| compound | symmetry | functional | result |
|---|---|---|---|
| Hf₃NiPd₂GaAl₂ | Amm2, no. 38 | DFT-r2SCAN | per-atom electron population of the occupied Hf(5d) states 2.9; mean energy of the filled hafnium 5d states measured from the Fermi level -2.71 eV; per-atom electron population of the occupied Ni(3d) states 8.9; mean energy of the filled nickel 3d states measured from the Fermi level -2.42 eV; per-atom electron population of the occupied Pd(4d) states 9.1; mean energy of the filled palladium 4d states measured from the Fermi level -4.37 eV |
| Y₂Rh₄ZnGa₃ | P4̄m2, no. 115 | DFT-r2SCAN | per-atom electron population of the occupied Y(4d) states 1.8; mean energy of the filled yttrium 4d states measured from the Fermi level -2.69 eV; per-atom electron population of the occupied Rh(4d) states 8.5; mean energy of the filled rhodium 4d states measured from the Fermi level -2.50 eV; per-atom electron population of the occupied Zn(3d) states 9.9; mean energy of the filled zinc 3d states measured from the Fermi level -7.32 eV |
| C₁₄H₁₆Cu₂I₂N₂S | P1̄, no. 2 | r2SCAN+rVV10 | per-atom electron population of the occupied N(2p) states 3.2; nitrogen 2p band centre (filled states only, valence band top at zero) -5.63 eV; per-atom electron population of the occupied H(1s) states 0.6; hydrogen 1s band centre (filled states only, valence band top at zero) -6.82 eV; per-atom electron population of the occupied Cu(3d) states 9.8; copper 3d band centre (filled states only, valence band top at zero) -1.54 eV |
| CaMnTi(PO₄)₃ | Cc, no. 9 | r2SCAN+U | per-atom electron population of the occupied O(2p) states 5.1; oxygen 2p band centre (filled states only, valence band top at zero) -3.98 eV |